Calculated properties

## SiO2(101) (α-cristobalite, 4.9 single silanols/nm²), band of the Si-O stretch of OH bonded to Si (mixed with the bend of OH bonded to Si; motion of the slab's own bonds; the 3rd highest in wavenumber of 3 such; one mode per cell) at the reacting site after the step O-HfBr3* + H → O-HfBr2* + HBr (earlier: HfBr4 binds at O-H and loses Br as HBr), supercell cross-section 1.6 nm²
rev-vdW-DF2 results
remark: such values missed their lab check in r2SCAN+rVV10; the product may have lower forms; less sure, as it couples to atoms that were held
harmonic frequency ω: 852 cm^-1